Computed values

a fit to the RPA's screening (on r2SCAN's bands) run on Ge1 O12 Rb2 Te3 (space group R-3m) finished: inverse range of the screening = 1.37 Å⁻¹
a fit to the RPA's screening (on r2SCAN's bands) run on Cs2HfO3 (space group Cmcm) finished: inverse range of the screening = 1.32 Å⁻¹
a fit to the RPA's screening (on r2SCAN's bands) run on As3 Ga2 In1 (space group Cc) finished: inverse range of the screening = 1.18 Å⁻¹
a fit to the RPA's screening (on r2SCAN's bands) run on Cu3PS4 (space group Pmn21) finished: inverse range of the screening = 1.32 Å⁻¹
a fit to the RPA's screening (on r2SCAN's bands) run on In1 O4 V1 (space group I41/amd) finished: inverse range of the screening = 1.41 Å⁻¹
a fit to the RPA's screening (on r2SCAN's bands) run on Ag1 Bi1 O2 (space group P21/m) finished: inverse range of the screening = 1.29 Å⁻¹
a fit to the RPA's screening (on r2SCAN's bands) run on B1 F4 In1 (space group Pnma) finished: inverse range of the screening = 1.28 Å⁻¹
a fit to the RPA's screening (on r2SCAN's bands) run on Cd1 K2 O4 Sn1 (space group P2/c) finished: inverse range of the screening = 1.41 Å⁻¹
a fit to the RPA's screening (on r2SCAN's bands) run on Al1 Ba1 La1 O4 (space group P212121) finished: inverse range of the screening = 1.40 Å⁻¹
a fit to the RPA's screening (on r2SCAN's bands) run on Al4 C4 Si1 (space group P63mc) finished: inverse range of the screening = 1.34 Å⁻¹
a fit to the RPA's screening (on r2SCAN's bands) run on Ge1 Mg2 O4 (space group Imma) finished: inverse range of the screening = 1.44 Å⁻¹
a fit to the RPA's screening (on r2SCAN's bands) run on pyrochlore Nd2Sn2O7 finished: inverse range of the screening = 1.40 Å⁻¹
a fit to the RPA's screening (on r2SCAN's bands) run on Al7 As8 Bi1 Ga8 P8 (space group P1) finished: inverse range of the screening = 1.19 Å⁻¹
a fit to the RPA's screening (on r2SCAN's bands) run on Ba1 O9 Ti4 (space group Pmmn) finished: inverse range of the screening = 1.39 Å⁻¹
a fit to the RPA's screening (on r2SCAN's bands) run on In2 S3 (space group R-3c) finished: inverse range of the screening = 1.26 Å⁻¹
a fit to the RPA's screening (on r2SCAN's bands) run on K2Y2B2P4O16(OH)2 (space group P-1) finished: inverse range of the screening = 1.40 Å⁻¹
a fit to the RPA's screening (on r2SCAN's bands) run on Ba3 O9 Te2 (space group P63/mmc) finished: inverse range of the screening = 1.41 Å⁻¹
a fit to the RPA's screening (on r2SCAN's bands) run on Mo1 O12 Sc6 (space group R-3) finished: inverse range of the screening = 1.44 Å⁻¹
a fit to the RPA's screening (on r2SCAN's bands) run on Be4 K1 P3 (space group P4/mmm) finished: inverse range of the screening = 1.26 Å⁻¹
a fit to the RPA's screening (on r2SCAN's bands) run on F8 O1 Sb2 (space group C2/c) finished: inverse range of the screening = 1.42 Å⁻¹
a fit to the RPA's screening (on r2SCAN's bands) run on La2TiO5 (space group Pnma) finished: inverse range of the screening = 1.37 Å⁻¹
a fit to the RPA's screening (on r2SCAN's bands) run on Bi1 S3 Sb1 (space group Pnma) finished: inverse range of the screening = 1.22 Å⁻¹
a fit to the RPA's screening (on r2SCAN's bands) run on Ag2 K1 Se4 Ta1 (space group Ama2) finished: inverse range of the screening = 1.19 Å⁻¹
a fit to the RPA's screening (on r2SCAN's bands) run on Ba1 Mg2 O3 (space group Immm) finished: inverse range of the screening = 1.39 Å⁻¹
a fit to the RPA's screening (on r2SCAN's bands) run on orthorhombic perovskite ScAlO3 finished: inverse range of the screening = 1.49 Å⁻¹
a fit to the RPA's screening (on r2SCAN's bands) run on Ag1 Cd2 Ga1 S4 (space group Pmn21) finished: inverse range of the screening = 1.24 Å⁻¹
a fit to the RPA's screening (on r2SCAN's bands) run on Br6 Cs4 Mg1 (space group R-3c) finished: inverse range of the screening = 1.18 Å⁻¹
a fit to the RPA's screening (on r2SCAN's bands) run on CuPt-ordered Ga2AsP finished: inverse range of the screening = 1.23 Å⁻¹
a fit to the RPA's screening (on r2SCAN's bands) run on B2 H2 In2 O18 P4 Rb2 (space group P-1) finished: inverse range of the screening = 1.41 Å⁻¹
a fit to the RPA's screening (on r2SCAN's bands) run on Ba2 O7 Sr1 Ti2 (space group I4/mmm) finished: inverse range of the screening = 1.40 Å⁻¹
a fit to the RPA's screening (on r2SCAN's bands) run on Ga5 La3 O12 (space group Ia-3d) finished: inverse range of the screening = 1.41 Å⁻¹
a fit to the RPA's screening (on r2SCAN's bands) run on Ag1 As2 In3 S2 (space group P-4m2) finished: inverse range of the screening = 1.17 Å⁻¹